crystal; space group; system; method; result
Pt3TeSe5; Cm, #8; -; PBE+D3(BJ); "lattice constant a 11.77 Å; lattice constant b 3.824 Å; lattice constant c 8.202 Å"
InSc3N4; R-3m, #166; -; DFT-PBEsol; "lattice constant a 3.207 Å; lattice constant c 31.09 Å"
Pd2CoRuSi8; P2/m, #10; -; DFT (LDA); "lattice constant a 6.866 Å; lattice constant b 3.866 Å; lattice constant c 6.919 Å"
AgO; P42/mmc; F substituting for O, 1 in 16; DFT-PBE; "lattice constant a 3.304 Å; lattice constant c 5.591 Å; mean distance from the doped site to its 4 nearest neighbours 2.283 Å; change in volume per atom 1.222 %"